monoclinic ZnBa2Si2 (C2/m) | DFT (r2SCAN) | elastic modulus c44: 33.0 GPa | elastic modulus c55: 25.8 GPa | elastic modulus c66: 22.1 GPa | elastic modulus c15: -2.0 GPa | elastic modulus c25: 3.0 GPa | elastic modulus c35: -10.9 GPa
Ca3AgIn2 (Cmmm) | DFT (r2SCAN) | elastic modulus c11: 72.7 GPa | elastic modulus c12: 10.9 GPa | elastic modulus c13: 33.6 GPa | elastic modulus c22: 75.7 GPa | elastic modulus c23: 30.6 GPa | elastic modulus c33: 51.3 GPa
tetragonal zinc tetracyanonickelate(II) (P4_2/mcm) | DFT (r2SCAN) | elastic modulus c11: 49.9 GPa | elastic modulus c12: 49.6 GPa | elastic modulus c13: 68.4 GPa | elastic modulus c33: 119 GPa | elastic modulus c44: -0.1 GPa | elastic modulus c66: 11.2 GPa
rhombohedral TaLi6KO6 (R-3m) | DFT (r2SCAN) | elastic modulus c11: 176 GPa | elastic modulus c12: 75.2 GPa | elastic modulus c13: 50.7 GPa | elastic modulus c33: 223 GPa | elastic modulus c44: 60.0 GPa | elastic modulus c14: 24.4 GPa
TiTa4Mo (C2/m) | DFT (r2SCAN) | elastic modulus c44: 57.2 GPa | elastic modulus c55: 67.6 GPa | elastic modulus c66: 69.6 GPa | elastic modulus c15: -0.7 GPa | elastic modulus c25: -1.6 GPa | elastic modulus c35: 15.8 GPa
trigonal Nb6InS8 (P-3) | DFT (r2SCAN) | elastic modulus c11: 159 GPa | elastic modulus c12: 50.7 GPa | elastic modulus c13: 62.5 GPa | elastic modulus c33: 237 GPa | elastic modulus c44: 69.3 GPa | elastic modulus c14: 0.4 GPa
orthorhombic W3V3B4 (Amm2) | DFT (r2SCAN) | elastic modulus c44: 243 GPa | elastic modulus c55: 246 GPa | elastic modulus c66: 251 GPa
LiDyW2O8 (P2/c) | DFT (r2SCAN) | elastic modulus c46: 15.8 GPa
Ba2Ir2In (C2/c) | DFT (r2SCAN) | elastic modulus c11: 97.4 GPa | elastic modulus c12: 42.0 GPa | elastic modulus c13: 54.9 GPa | elastic modulus c22: 77.1 GPa | elastic modulus c23: 44.9 GPa | elastic modulus c33: 103 GPa
tetragonal Al3Zn5La2 (P-4m2) | DFT (r2SCAN) | elastic modulus c11: 136 GPa | elastic modulus c12: 34.0 GPa | elastic modulus c13: 58.2 GPa | elastic modulus c33: 111 GPa | elastic modulus c44: 55.2 GPa | elastic modulus c66: 40.2 GPa
orthorhombic GaZn5Sr6 (Cmmm) | DFT (r2SCAN) | elastic modulus c11: 59.0 GPa | elastic modulus c12: 9.6 GPa | elastic modulus c13: 17.8 GPa | elastic modulus c22: 58.1 GPa | elastic modulus c23: 18.7 GPa | elastic modulus c33: 50.9 GPa
Li2HfO3 (C2/c) | DFT (r2SCAN) | elastic modulus c44: 68.5 GPa | elastic modulus c55: 66.4 GPa | elastic modulus c66: 67.7 GPa | elastic modulus c15: 48.4 GPa | elastic modulus c25: -6.4 GPa | elastic modulus c35: 17.7 GPa
C18H20CuN6O8 (P-1) | r2SCAN+rVV10 | elastic modulus c11: 30.9 GPa | elastic modulus c12: 11.2 GPa | elastic modulus c13: 25.6 GPa | elastic modulus c22: 26.9 GPa | elastic modulus c23: 26.0 GPa | elastic modulus c33: 152 GPa
Bi2Sn3S6 (C2/m) | r2SCAN+rVV10 | elastic modulus c44: 14.9 GPa | elastic modulus c55: 18.5 GPa | elastic modulus c66: 39.5 GPa | elastic modulus c15: -2.3 GPa | elastic modulus c25: -2.5 GPa | elastic modulus c35: -2.3 GPa
monoclinic CrYOTe2 (C2/m) | DFT (r2SCAN) | elastic modulus c11: 133 GPa | elastic modulus c12: 42.3 GPa | elastic modulus c13: 44.0 GPa | elastic modulus c22: 141 GPa | elastic modulus c23: 47.8 GPa | elastic modulus c33: 82.4 GPa
monoclinic GaInFeF6 (C2) | r2SCAN+U | elastic modulus c11: 75.5 GPa | elastic modulus c12: 53.6 GPa | elastic modulus c13: 24.8 GPa | elastic modulus c22: 70.6 GPa | elastic modulus c23: 26.2 GPa | elastic modulus c33: 37.9 GPa